compound; symmetry; case; method; remark; total magnetic moment per atom [μB per atom]
(100)-oriented orthorhombic Co3Si surface; Pmmn, No. 59; 7.9 Å film; DFT (LDA); -; 0.87
tetragonal Sr2MnReSi2; P-4m2, No. 115; -; HISS; -; 0.62
(100)-oriented tetragonal UCuAs2 surface; P4/nmm, No. 129; 5.9 Å film; DFT-PBEsol; -; 0.50
FePt2Ni; -; (100) film, about 9 Å thick, with Co for the outermost Fe; DFT-r2SCAN; -; 1.10
monoclinic Cu2Co8Ni; C2/m, No. 12; -; DFT-r2SCAN; -; 1.40
Co; P6/mmm; (0001) surface, 11.2 Å film; DFT-PBEsol; -; 1.65
(11-20)-oriented trigonal KGeVCl6 surface; P312, No. 149; 9.8 Å film; TASK; -; 0.22
hexagonal EuHgPb; P63mc, No. 186; -; PBEsol+SOC; -; 2.32
trigonal Ba3Ti2MnO9; P-3m1, No. 164; -; DFT-PBEsol; -; 0.20
(110)-oriented cubic VRuIrGa surface; F-43m, No. 216; 4.2 Å film; vdW-DF-cx; -; 0.00
Co8Sn; I4/mmm; -; DFT-r2SCAN; -; 1.57
monoclinic VPtS2Se2; C2/m, No. 12; sheet, 1 layer; DFT (LDA); -; 0.06
(110)-oriented tetragonal Fe2Co2Ni surface; I4mm, No. 107; 3.5 Å film; DFT-r2SCAN; -; 2.17
(10-10)-oriented hexagonal U2Co3Si surface; P63/mmc, No. 194; 13.1 Å film; DFT-PBEsol; -; 0.12
monoclinic NiVO4; C2/m, No. 12; -; DFT-r2SCAN; -; 0.17
orthorhombic Pd3NiZn2; Cmmm, No. 65; -; DFT-PBEsol; -; 0.05
(100)-oriented tetragonal Ti4VGe3 surface; I4/mcm, No. 140; 9.9 Å film; DFT-PBEsol; -; 0.20
L12 Ni3In; -; -; DFT-r2SCAN; -; 0.23
TiCo3; -; (0001) film, about 8 Å thick, with Ta for the outermost Ti; DFT-r2SCAN; -; 0.67
Mn2Ga3; P4/m; (110) surface, 8.5 Å film; DFT-HSE06; -; 1.57
RuCo2Al; -; (110) film, about 8 Å thick; DFT-HSE06; -; 1.29
FeCo3Pd2; P-3m1; -; DFT-PBEsol; -; 1.40
orthorhombic Ir4Co6AgRh; Fmm2, No. 42; -; DFT-PBEsol; doubtful; 0.79
Pu3Ga; Pm-3m; (311) surface, 5.4 Å film; PBEsol+SOC; not the ground state; 3.87
CaY2Zn2; -; (100) film, about 12 Å thick (on the ordered crystal's own axes), with Er for the outermost Y; DFT-PBEsol; -; 0.31
cubic PuZn2; Fd-3m, No. 227; -; DFT (LDA); -; 1.75
double perovskite La2FeCoO6; R-3, No. 148; -; HSE12; -; 0.50
(11-20)-oriented trigonal RbFeO6I surface; P312, No. 149; 10.1 Å film; vdW-DF-cx; -; 0.33
Fe5Ir; P4/mmm; -; DFT-r2SCAN; -; 2.46
NiCu3; R-3m; (11-20) surface, 3.7 Å film; DFT-r2SCAN; -; 0.16
tetragonal GdZnSn2; P4/nmm, No. 129; -; DFT-r2SCAN; -; 1.77
rhombohedral Pt2PdNi4; R3m, No. 160; -; r²SCAN+rVV10; -; 0.62